{"compound": "Hf2VF10", "space_group": "Pmmm", "method": "r²SCAN+U", "density [g/cm³]": 4.65, "energy above competing phases [meV/atom]": 81}
{"compound": "Ba2CoOsO6", "space_group": "C2/m", "method": "r2SCAN", "formation energy [eV/atom]": -2.10}
{"compound": "tetragonal CsCrH2", "space_group": "I-42d, no. 122", "method": "r²SCAN+rVV10", "net magnetic moment [μB/atom]": 0.00}
{"compound": "orthorhombic KAcSiS4", "space_group": "Ama2, no. 40", "method": "HSEsol", "formation energy [eV/atom]": -1.59}
{"compound": "monoclinic LuZrNS2", "space_group": "P21/c, no. 14", "method": "HSE06", "theoretical least direct gap [eV]": 3.05, "density [g/cm³]": 6.42, "energy above competing phases [meV/atom]": 93}
{"compound": "tetragonal perovskite SrTcO3", "method": "r2SCAN", "net magnetic moment [μB/atom]": 0.00}
{"compound": "rhombohedral Sr3CdO4", "space_group": "R-3m, no. 166", "method": "r²SCAN+rVV10", "volume [Å³/atom]": 15.8}
{"compound": "orthorhombic LuZrTaO6", "space_group": "Pmn21, no. 31", "method": "HSE06", "theoretical band gap [eV]": 5.08}
{"compound": "tetragonal TiNb2", "space_group": "P4/nmm, no. 129", "method": "PBE", "formation energy [eV/atom]": 0.03}
{"compound": "Ti2Sn", "space_group": "P63/mmc", "method": "PBE", "shear modulus [GPa]": 58.6, "Young's modulus [GPa]": 150}
{"compound": "rhombohedral Ta3B4C", "space_group": "R-3m, no. 166", "method": "PBE", "formation energy [eV/atom]": -0.66}
{"compound": "hexagonal Sr3Ga5", "space_group": "P-62m, no. 189", "method": "r2SCAN", "net magnetic moment [μB/atom]": 0.00}
{"compound": "orthorhombic Lu2ScO4Br", "space_group": "Cmcm, no. 63", "method": "PBE", "density [g/cm³]": 7.11, "energy above competing phases [meV/atom]": 17, "cohesive energy [eV/atom]": 6.55}
{"compound": "rhombohedral MnPtCl6", "space_group": "R-3, no. 148", "method": "r2SCAN", "formation energy [eV/atom]": -0.94}
{"compound": "tetragonal ZnPd2O4", "space_group": "I41/amd, no. 141", "method": "r2SCAN", "formation energy [eV/atom]": -0.73}
{"compound": "tetragonal Pb2TiReO6", "space_group": "I4/m, no. 87", "method": "r2SCAN", "formation energy [eV/atom]": -1.96}
{"compound": "monoclinic NaB2F7", "space_group": "C2, no. 5", "method": "PBE", "volume [Å³/atom]": 17.6}
{"compound": "orthorhombic vanadium diiodide (VI2)", "space_group": "Pnnm, no. 58", "method": "HSE06", "theoretical least direct gap [eV]": 3.12}
{"compound": "trigonal RaRu2O6", "space_group": "P-31m, no. 162", "method": "r²SCAN with spin-orbit coupling in second variation", "anisotropy constant K in r2SCAN [MJ/m³]": 2.66, "anisotropy energy per magnetic atom in r2SCAN [meV]": 1.156, "orbital moment of the most magnetic atom in r2SCAN [μB]": -0.015}
{"compound": "rhombohedral Zn3Fe2O6", "space_group": "R3m, no. 160", "method": "r²SCAN+U", "magnetisation with spins free to turn [T]": 0.00, "net moment per magnetic atom with spins free to turn [μB]": 0.00}
{"compound": "tetragonal strontium thiogallate (SrGa2S4)", "space_group": "I-4, no. 82", "method": "r²SCAN+rVV10", "net magnetic moment [μB/atom]": 0.00}
{"compound": "La2Au7Sb3", "space_group": "R32", "method": "r2SCAN", "net magnetic moment [μB/atom]": 0.00}
{"compound": "orthorhombic lithium vanadyl phosphate (LiVO(PO4))", "space_group": "Cmme, no. 67", "method": "r2SCAN", "formation energy [eV/atom]": -2.55}
{"compound": "trigonal SrInGaAs2", "space_group": "P-3m1, no. 164", "method": "r²SCAN+rVV10", "volume [Å³/atom]": 26.1}
{"compound": "Ta2Re", "space_group": "I4/mmm", "method": "PBE", "density [g/cm³]": 17.86, "energy above competing phases [meV/atom]": -63, "cohesive energy [eV/atom]": 8.38, "states at Fermi level [per eV per atom]": 0.37}
{"compound": "rhombohedral GdHfN2", "space_group": "R-3m, no. 166", "method": "PBE", "shear modulus [GPa]": 143.8, "Young's modulus [GPa]": 348}
{"compound": "orthorhombic Ag3PSe4", "space_group": "Pmn21, no. 31", "method": "HSE06", "theoretical band gap [eV]": 1.42}
{"compound": "Mn4CuZnAl2", "space_group": "P4/mmm", "method": "r2SCAN", "volume [Å³/atom]": 14.0}
{"compound": "cubic Lu5Mn6C9", "space_group": "I-43m, no. 217", "method": "r2SCAN", "density [g/cm³]": 8.75, "energy above competing phases [meV/atom]": 52, "cohesive energy [eV/atom]": 5.79, "states at Fermi level [per eV per atom]": 0.22}
{"compound": "tetragonal BeB5P3", "space_group": "P-42m, no. 111", "method": "PBE", "formation energy [eV/atom]": -0.08}
{"compound": "monoclinic Na2LiLuI6", "space_group": "C2, no. 5", "method": "HSE06", "theoretical band gap [eV]": 4.73}
{"compound": "Cu2GaSiPS3", "space_group": "Pmn21", "method": "HSE06", "theoretical least direct gap [eV]": 1.35}